Si: the Si(001) surface with 1 B and 3 Ge added, and 1 Si removed, structure 6c5312
functional: PBEsol
E − E_start: -0.24 eV